Computed values

r²SCAN gives the point defect Nb_{V} (3-fold site) in V5B2Si in Fmmm, orthorhombic (on 1 of 20 sublattice sites) a substitution energy of 0.37 eV.